BeHfN2 (beryllium hafnium nitride) (space group #156)
functional: DFT (PBEsol)
volume: 10 Å³/atom

Ba3Ge4Se (space group #62)
functional: r2SCAN meta-GGA
volume: 32 Å³/atom